{"formula": "MoCl5 adsorbed on Si(111), with one H on each top Si atom", "case": "coverage 0.87 per nm², intact", "xc": "HSE06-D3//r²SCAN+rVV10", "remark": "not checked against measurements; the program warned about an electronic state; the gap nearly closes, so it's sensitive to the cell and method", "adsorption energy E_ads (negative = exothermic) [eV]": -0.59}
{"formula": "CH3NCC(CH2)O on Ni-terminated δ-Ni2Si(100), indexed with b < a < c", "xc": "rev-vdW-DF2", "shortest interfacial C–Ni bond, adsorbate C to surface Ni [angstrom]": 1.91, "shortest interfacial O–Si bond, adsorbate O to surface Si [angstrom]": 1.77, "shortest interfacial N–Si bond, adsorbate N to surface Si [angstrom]": 1.84, "shortest interfacial N–Ni bond, adsorbate N to surface Ni [angstrom]": 2.11, "longest C–C bond in the adsorbed species [angstrom]": 1.47, "r(C–O) within the adsorbate [angstrom]": 1.39}
{"formula": "a free-standing (110) film of 8 cation layers cut from tetragonal (P42/nmc) ZrO2", "case": "indexed on a 3.6 × 3.6 × 5.2 Å cell, bare", "xc": "LDA on r²SCAN+rVV10 geometries", "remark": "not checked against measurements; it may have no barrier to the lower form; only metastable", "surface energy (mean of both faces) [J m⁻²]": 2.1, "energy measured from that of the bulk P21/c monoclinic structure [meV per cation]": 484.2, "magnitude of the vacuum-level step across the film [eV]": 0.01}
{"formula": "methylated amorphous SiO2 with 2.8 Si-CH3/nm² and 1.4 OH/nm² (model of SiOCH)", "case": "reaction EtOH → OEt* + H* (by O-H scission, opening one of the surface's Si-O bonds; EtOH = ethanol), 1.45 nm² cell, gas at 10 Pa", "xc": "transition-state theory on r²SCAN+rVV10", "remark": "this method missed its lab check on sticking probabilities; one patch of a glass that a learned potential made; the slab may have a lower form", "Arrhenius activation energy of the reaction from the adsorbed state at 250 °C [eV]": 0.80, "log10 of the first-order pre-exponential factor for reaction of the adsorbed species in s⁻¹ at 250 °C": 11.6, "log10 k_fwd (k_fwd in s⁻¹, adsorbed reactant) at 250 °C": 3.9, "log kb (base 10, backward reaction, s⁻¹) at 250 °C": 3.9, "log₁₀ of the forward reaction rate per surface site (s⁻¹) at 250 °C, back reaction ignored": -1.7}
{"formula": "am-InGaZnO4", "case": "O atom (neighbours Ga at 1.85 Å (which has 4 O), In at 2.19 Å (6 O), In at 2.23 Å (6 O), In at 2.63 Å (6 O); 3.93 Å from the defect) at an O vacancy (charge +2; the missing O was bonded to 2 Ga and 1 Zn; nearest metals Ga at 2.3 Å, Zn at 2.4 Å, Ga at 2.4 Å, Ga at 3.1 Å and In at 3.5 Å)", "xc": "LAK on r²SCAN geometries", "remark": "such values missed their lab check; a learned potential made the glass", "oxygen-17 quadrupolar coupling C_Q [MHz]": 3.84, "EFG tensor asymmetry": 0.05}
{"formula": "gaseous FeBr(CO)2", "case": "name: bromodicarbonyliron", "xc": "ωB97M-V//ωB97X-D3(BJ)", "remark": "a ground state's spin is unsure", "energy change of the cation on relaxation from the neutral geometry [eV]": -0.49}
{"formula": "amorphous HfO2 surface with an OH density of 6.7 nm⁻²", "case": "reaction O-H* + Hf(MeCp)2Me2 → O-Hf(MeCp)2Me* + CH4 (Hf(MeCp)2Me2 = dimethylbis(methylcyclopentadienyl)hafnium), 1.19 nm² cell", "xc": "ωB97M-V//r²SCAN+rVV10", "remark": "r2SCAN+rVV10 missed its lab check on barriers; a higher saddle may lie on the way; an approximate top, which may be no true saddle; crowded by its periodic images; one patch of a glass that a learned potential made", "Ea from the adsorbed state [eV]": 1.12}
{"formula": "one Rh atom on free-standing monolayer 1H-WS2 with a vacancy of one W and all its six S neighbours", "case": "where it lands, in a periodic sheet of 74 atoms", "xc": "r²SCAN+rVV10", "highest occupied molecular orbital (HOMO) energy with respect to the vacuum on the atom's side of the sheet [eV]": -5.70, "energy of the lowest unoccupied state referenced to the atom-side vacuum level [eV]": -5.45}
{"formula": "amorphous Ga2O3", "case": "O atom (bonded to 3 Ga; 2.88 Å from the defect) at interstitial H (charge -1; as H on metal; nearest metals Ga at 1.6 Å, Ga at 1.9 Å, Ga at 2.8 Å, Ga at 2.9 Å and Ga at 2.9 Å)", "xc": "DFT (r2SCAN)", "remark": "not checked against measurements; a learned potential made the glass; usually not the lowest form at this charge; without the cell's charged background, about 0.2 eV higher per unit of positive charge; with the core hole its sign may differ", "initial-state contribution to the O 1s binding energy shift from the average over O atoms in the defect-free film [eV]": 0.42, "O 1s BE shift (initial state only, same atom, defective minus pristine) [eV]": -0.22}
{"formula": "the reaction Al(hfac)(CH3)* → Al(CH3)* + hfac* on Ru(0001)", "case": "hfac: hexafluoroacetylacetonate", "xc": "RPBE//rev-vdW-DF2", "forward activation barrier from the adsorbed reactant [eV]": 1.20}
{"formula": "the reaction (CH3)2NNH2* → N(CH3)2* + NH2* on Rh(111) precovered with 6.0 N per nm²", "case": "1.01 nm² cell", "xc": "harmonic transition-state theory on rev-vdW-DF2", "remark": "this method missed its lab check on clean surfaces' barriers; the layer has a lower arrangement that the search missed; the layer rearranges into a higher form than its reference, and a lower one may exist; any barrier to entering the layer is left out", "log10 of the reactive sticking probability at 300 °C, assuming no blocking by the layer": 0.0}
{"formula": "gas-phase reaction InCl2(NMe2) → InHCl2 + MeN=CH2", "xc": "PBE0-D3(BJ)", "imaginary frequency of the transition state (absolute value) [1/cm]": 890, "r‡(C···H), breaking [angstrom]": 1.613, "r‡(In···N), breaking [angstrom]": 2.197, "TS In-H bond distance (bond being made) [angstrom]": 1.916}
{"formula": "cubic dysprosia", "case": "W at an interstitial site (W_i)", "xc": "r²SCAN with HSE06 band edges", "remark": "a lower state may be missing; spin-orbit coupling matters here, and is left out; less sure for a partly filled d or f shell; the host's gap may be too narrow", "trap level Et − Ev (0/+1) [eV]": 4.25, "trap depth Ec − Et (0/+1) [eV]": 1.21}
{"formula": "gallium(III) nitride", "case": "Cr atom occupying a Ga lattice site (CrGa), charge 0, spin 3/2, about C1 symmetry, nucleus: Ga with 4 N at 1.92 to 1.95 Å, 3.23 Å from the atom with the most spin", "xc": "PBEsol on HSE06 geometries", "⁶⁹Ga nuclear quadrupole coupling eQV_zz/h [MHz]": 2.43, "spin density integrated over the atom's Voronoi cell [electrons]": 0.019}
{"formula": "amorphous In-Ga-Zn oxide (In:Ga:Zn = 1:1:2)", "case": "O atom (neighbours Ga at 1.93 Å (which has 3 O), Zn at 2.03 Å (4 O), In at 2.19 Å (5 O), In at 2.33 Å (7 O); 2.81 Å from the defect) at an O vacancy (charge +1; the missing O was bonded to 1 In, 1 Ga and 1 Zn; nearest metals Ga at 1.6 Å, In at 2.0 Å, Zn at 2.4 Å, Zn at 3.2 Å and Zn at 3.3 Å)", "xc": "DFT (r2SCAN)", "remark": "not checked against measurements; a learned potential made the glass; this form is never the stable one in HSE06", "A_iso(¹⁷O) [MHz]": -48.0, "¹⁷O HFC tensor principal value of least magnitude [MHz]": -37.7, "principal ¹⁷O hyperfine coupling constant of intermediate magnitude [MHz]": -37.8, "principal ¹⁷O HFCC (largest in magnitude) [MHz]": -68.4}
{"formula": "Cu", "sg": "Fm-3m", "case": "Mn-H pair (Mn on Cu's site and interstitial H), 108-site supercell, 1.93 Å apart, sharing 4 host neighbours, H beside 5 Cu", "xc": "DFT (r2SCAN)", "remark": "not checked against measurements", "E_bind (> 0 attractive, < 0 repulsive) [eV]": 0.013}
{"formula": "CuAu-type InGaAs2", "case": "Tc on Ga's site, net spin 1 μB at charge +1 and 0 μB at charge 0", "xc": "DD-r²SCAN", "trap level Et − Ev (0/+1) [eV]": 0.33, "trap depth Ec − Et (0/+1) [eV]": 0.32}
{"formula": "CaZrO3 crystallized in a perovskite lattice", "case": "(001) film at +3% biaxial strain, space group Cc, pseudocubic axes a ≤ b", "xc": "r²SCAN+rVV10", "remark": "not checked against measurements", "site-averaged Zr polar displacement δa [angstrom]": 0.138, "mean Zr polar displacement along the b axis [angstrom]": 0.138, "mean Zr polar displacement ⟨uc⟩ [angstrom]": 0.093, "ionic dipole moment per unit volume from formal charges [μC/cm2]": 46.8}
{"formula": "amorphous In-Ga-Zn-O (In:Ga:Zn = 3:1:2)", "case": "Zn atom (bonded to 4 O at 1.92 to 1.99 Å), defect-free, quenched sample 7", "xc": "LAK on r²SCAN geometries", "remark": "such values missed their lab check; a learned potential made the glass", "⁶⁷Zn quadrupolar coupling constant C_Q [MHz]": 9.2}
{"formula": "Y- and Nb-codoped o-ZrO2 (Pca2₁), Y at 6.25% and Nb at 6.25% of the cation sublattice", "case": "(001) film at 0% biaxial strain, one quasi-random Zr28Y2Nb2O64 cell", "xc": "DFT (LDA)", "remark": "not checked against measurements", "a-axis lattice constant [angstrom]": 5.217, "b-axis length [angstrom]": 5.023, "unit-cell parameter c [angstrom]": 5.039}
{"formula": "amorphous In-Ga-Zn-O (In:Ga:Zn = 3:1:1)", "case": "Zn atom (bonded to 4 O; 2.75 Å from the defect) at an O vacancy (charge 0; the missing O was bonded to 2 In and 1 Zn; nearest metals In at 1.3 Å, In at 2.2 Å, Zn at 2.8 Å, Ga at 3.2 Å and In at 3.5 Å)", "xc": "LAK on r²SCAN geometries", "remark": "such values missed their lab check; a learned potential made the glass; includes a lasting rearrangement of the glass", "⁶⁷Zn quadrupolar coupling constant C_Q [MHz]": -27.6}
{"formula": "the aqueous cleavage of the Ga-Sb bond of Ga(OH)2(H2O)-SbH2 (a cluster model of GaSb) by OH⁻", "case": "3 further explicit waters, etchant at 1 mol/L, hydrolysis", "xc": "r²SCAN-D4/SMD//B3LYP-D4", "remark": "this method missed its lab check; the metal has fewer neighbors than in many solids, so may react far more easily than its film; the metal may hold too few waters; ωB97M-V's barriers on metals are below measured ones", "ΔG‡(25 °C, largest rise from reactants or any earlier minimum) [kJ/mol]": 75.3, "common logarithm of the transition-state theory (TST) rate per bond per second in 1 molar etchant at 25 °C": -0.4}
{"formula": "gaseous SnCl3(NEt2)⁻", "case": "doublet, anion of: trichloro(diethylamido)tin", "xc": "ωB97X-D3(BJ)", "Hirshfeld atomic charge of Sn [e]": 0.39, "min. signed Hirshfeld charge on one Cl atom [e]": -0.37, "most positive Hirshfeld charge on a single Cl atom [e]": -0.30, "Hirshfeld charge of the diethylamido group [e]": -0.35, "Hirshfeld ρs(Sn)": 0.45, "least positive Hirshfeld spin population of any chlorine atom": 0.07}
{"formula": "gaseous IrBr⁻", "case": "quartet, anion of: iridium monobromide", "xc": "ωB97X-D3(BJ)", "remark": "a ground state's spin is unsure", "ZPE correction [eV]": 0.011, "vibrational wavenumber in the harmonic approximation [1/cm]": 182}
{"formula": "amorphous In-Ga-Zn-O (In:Ga:Zn = 2:3:1)", "case": "O atom (bonded to 1 In, 1 Ga and 2 Zn; 3.98 Å from the defect) at an O vacancy holding one H (charge -1; as H on metal; the missing O was bonded to 1 In and 2 Ga; nearest metals Ga at 2.0 Å, In at 2.1 Å, Ga at 2.2 Å, Ga at 2.6 Å and Ga at 3.4 Å)", "xc": "LAK on r²SCAN geometries", "remark": "such values missed their lab check; a learned potential made the glass; it may ionize in a larger cell; metals trap two of the electrons, and in HSE06 such forms are almost never as stable as charge +1; the sign means little, as η is near 1", "oxygen-17 quadrupolar coupling C_Q [MHz]": -2.89}
{"formula": "4H-silicon carbide", "case": "Ta at an interstitial site (Ta_i)", "xc": "DD-RSH-CAM", "remark": "a lower state may be missing; a charge may not be stable; this method missed its lab check", "maximum stable charge state, q_max [e]": 5}
{"formula": "Ti3Pd5", "sg": "P4/mmm", "case": "r2SCAN structure", "xc": "r²SCAN + spin-orbit coupling", "remark": "the lattice has imaginary phonons at 295 K in one or more functionals", "G/A (ballistic) across (001) [×10¹⁵ S/m²]": 0.309, "G/A (ballistic) across (100) [×10¹⁵ S/m²]": 0.608, "G/A (ballistic) across (110) [×10¹⁵ S/m²]": 0.610, "G/A (ballistic) across (101) [×10¹⁵ S/m²]": 0.591, "G/A (ballistic) across (111) [×10¹⁵ S/m²]": 0.603}
{"formula": "cobalt monosilicide", "sg": "P213", "case": "suspended (111)-oriented film, 1.27 nm in thickness,, 20 atomic layers, unlike faces with the top one Co-terminated and cut 0.71 Å above the next Si layer, 300 K, current along [1-21]", "xc": "RPBE on rescaled r²SCAN geometries", "remark": "not checked against measurements; functionals differ widely on its moments", "ballistic conductance per unit width at E − EF = -0.2 eV [G₀/nm]": 2.51, "ballistic conductance per unit width at E − EF = -0.1 eV [G₀/nm]": 2.17, "ballistic conductance per unit width at E − EF = +0.1 eV [G₀/nm]": 3.40, "ballistic conductance per unit width at E − EF = +0.2 eV [G₀/nm]": 2.74}
{"formula": "gas-phase ion-pair formation e⁻ + Hacnac → CH3NHC(CH)CH3⁺ (rearranged) + CH3CO⁻ + e⁻", "case": "parent molecule: 4-methylamino-3-penten-2-one", "xc": "PBE0-D3(BJ)//ωB97X-D3(BJ)", "remark": "not checked against measurements", "thermodynamic threshold (T = 0 K) [eV]": 8.98}
{"formula": "bare W(110)", "case": "tetrakis(dimethylamido)hafnium adsorbed on a full inhibitor layer of thiophene (bound by thiophene → C4H4S*; 2.7 per nm²), less one molecule per cell,, 1.48 nm² cell", "xc": "rev-vdW-DF2//r²SCAN+rVV10", "remark": "not checked against measurements", "adsorption energy for molecular (undissociated) adsorption, negative if favourable [eV]": -0.94}
{"formula": "cubic aluminium phosphide", "case": "Co atom occupying an Al lattice site (CoAl), charge -1, 3 unpaired electrons, no free-carrier scattering, 1e20 defects/cm³", "xc": "r²SCAN + T-matrix and Boltzmann transport", "remark": "this method missed its lab check on dopants that give free carriers; leaves out scattering by the defect's spin or reorientation", "average phonon-defect relaxation rate 1/τ at 1 THz, mass mismatch only [ns⁻¹]": 0.051, "average phonon-defect relaxation rate 1/τ at 1.5 THz, mass mismatch only [ns⁻¹]": 0.31, "average phonon-defect relaxation rate 1/τ at 2 THz, mass mismatch only [ns⁻¹]": 1.4, "average phonon-defect relaxation rate 1/τ at 3 THz, mass mismatch only [ns⁻¹]": 22, "average phonon-defect relaxation rate 1/τ at 4 THz, mass mismatch only [ns⁻¹]": 53, "average phonon-defect relaxation rate 1/τ at 6 THz, mass mismatch only [ns⁻¹]": 29}
{"formula": "Zn(C2H5)(hfac)* on Ir(111)", "case": "hfac: hexafluoroacetylacetonate", "xc": "optB88-vdW//rev-vdW-DF2", "remark": "the same calculation in rev-vdW-DF2 missed its lab check on binding energies; some starts fell apart, so it may be short-lived", "free energy of adsorption with harmonic vibrational contributions at 200 °C and 10 Pa [eV]": -1.00, "free energy of adsorption with harmonic vibrational contributions at 300 °C and 10 Pa [eV]": -0.66, "free energy of adsorption with harmonic vibrational contributions at 400 °C and 10 Pa [eV]": -0.32}